Computed values

1. NaAgF3 (Cc): r2SCAN enthalpy of formation -2.0 eV atom⁻¹
2. M-type LuTaO4 (C2/c), gap: G0W0: the Bethe-Salpeter equation (on r2SCAN's bands) lowest singlet exciton binding energy from the Bethe–Salpeter equation 0.988 eV, energy of the first bright exciton relative to the lowest singlet exciton 467 meV, energy difference ΔE between the first non-dark singlet state and the lowest singlet state 0.000 meV, singlet–triplet energy gap ΔE_ST 116.5 meV
3. cubic BiPtBr (bismuth platinum bromide) (P213): r2SCAN+rVV10 magnetization M 0.0 μ_B/atom
4. orthorhombic LiNi3H5 (lithium nickel hydride) (Cmcm): r2SCAN atomic volume 6 Å³/atom